Calculated properties

crystal	space group	theory	result
BaAl(BO3)F2	P-62c	r²SCAN	bulk modulus 79 GPa
Y4Pd5Pt	C2/m, monoclinic	r²SCAN	states at the Fermi level per eV per atom of its element (Y 4d) 0.60; states at the Fermi level per eV per atom of its element (Pd 4d) 0.11; states at the Fermi level per eV per atom of its element (Pt 5d) 0.17
BaGaF5	C2/c, monoclinic	r²SCAN+SOC	valence spin splitting 0.00 meV; valence spin splitting coefficient α 0.00 eV Å; conduction spin splitting 0.00 meV; conduction spin splitting coefficient α 0.00 eV Å
Y2ScPt9	P4/mmm, tetragonal	r²SCAN	energy of formation -1.07 eV per atom
PtSi64	R-3m	r²SCAN	mean Bader basin volume (Pt) 22.8 Å³; mean Bader basin volume (Si) 20.0 Å³
C10H15Br2N3Zn	P-1, triclinic	r²SCAN+rVV10	bulk modulus 11 GPa
Ag2BiMnS4	Pmn21, orthorhombic	HSE06	theoretical band gap 0.00 eV
Sc6Ru5Ga	Immm	r²SCAN	field gradient Vzz (Ga) 2.06 ×10²¹ V/m²; field gradient's asymmetry (Ga) 0.03; quadrupole coupling size (Ga) 8.52 MHz; highest NQR line (Ga) 4.26 MHz
LaPd9Cu3	C2/m, monoclinic	r²SCAN	resistivity times mean free path along worst axis 19.5 ×10⁻¹⁶ Ω m²
Ag6MnSe4	I-42m	r²SCAN	states at the Fermi level per eV per atom of its element (Ag 4d) 0.006; states at the Fermi level per eV per atom of its element (Mn 3d) 0.014; states at the Fermi level per eV per atom of its element (Se 4p) 0.029
YZrIn2	Cmmm, orthorhombic	r²SCAN	nearest neighbours (Y–In) 3.22 Å; nearest neighbours (Zr–In) 3.22 Å
YAgSnS3	C2/m, monoclinic	r²SCAN	mean Bader charge (Ag) 0.38 e; mean Bader charge (Y) 2.01 e; mean Bader charge (Sn) 1.14 e; mean Bader charge (S) -1.18 e
ErV2Ga4	I4/mmm, tetragonal	r²SCAN	shear modulus 74.4 GPa; Young's modulus 180 GPa; Poisson ratio 0.21; density 7.96 g/cm³; hydrostatic bulk modulus 104 GPa; universal anisotropy index 0.27
BaCaNiF6	P-31c, trigonal	r²SCAN+U	field gradient Vzz (F) 5.18 ×10²¹ V/m²; field gradient's asymmetry (F) 0.29
K3BP2	C2/c, monoclinic	r²SCAN+rVV10	elastic constant (C44) 12.3 GPa; elastic constant (C55) 15.2 GPa; elastic constant (C66) 7.1 GPa; elastic constant (C15) -10.7 GPa; elastic constant (C25) 1.5 GPa; elastic constant (C35) 1.9 GPa
La6Rh2IrTe3	C2/m, monoclinic	r²SCAN+rVV10	states at the Fermi level 0.64 per eV per atom
Hf2Ni9Sn	P4/mmm, tetragonal	r²SCAN	reflectance (450 nm) 54 %; reflectance (550 nm) 62 %; reflectance (633 nm) 65 %; reflectance (650 nm) 66 %
Fe2CoRh	P4/mmm	r²SCAN	field gradient Vzz (Rh) 0.23 ×10²¹ V/m²; field gradient's asymmetry (Rh) 0.00
Na2Cr2SnSe6	C2/m, monoclinic	r²SCAN	distance to the next valence band of its spin 0.00 eV
LiAgP2	Cc, monoclinic	r²SCAN	energy above hull 82 meV/atom; cohesive energy 3.08 eV/atom; density 4.10 g/cm³
Tl2AgGaF6	Fm-3m	r²SCAN	field gradient Vzz (Tl) 0.00 ×10²¹ V/m²; field gradient Vzz (Ag) 0.00 ×10²¹ V/m²; field gradient Vzz (Ga) 0.00 ×10²¹ V/m²; field gradient Vzz (F) 9.59 ×10²¹ V/m²; field gradient's asymmetry (F) 0.00
Rb2AcBiSe4	P2/m, monoclinic	r²SCAN+rVV10	mean electron mass 0.37 electron masses
NbCuGa	I4/mmm, tetragonal	r²SCAN	interband ε2 (0.5 eV) 47; interband ε2 (0.75 eV) 30; interband ε2 (1 eV) 22; interband ε2 (1.25 eV) 21; interband ε2 (1.5 eV) 23; interband ε2 (2 eV) 21
Zr4NiP	P4/mcc	r²SCAN	mean Bader charge (Zr) 0.80 e; mean Bader charge (Ni) -1.59 e; mean Bader charge (P) -1.60 e